r2SCAN+rVV10 predicts that SiH2Cl2 precursor or reactant on a fluorinated monoclinic ZrO2(-111) surface with 18.0 fluorine atoms per nm² (not dissociated, surface concentration 0.75E14 cm-2) (remark: the surface is metastable, as it has a lower form) has a minimum nonbonded Cl(ads)···Zr(surf) distance of 3.66 angstrom, a largest adsorption-induced change in Si-Cl bond length of 0.021 angstrom and a largest adsorption-induced change in Si-H bond length of -0.004 angstrom.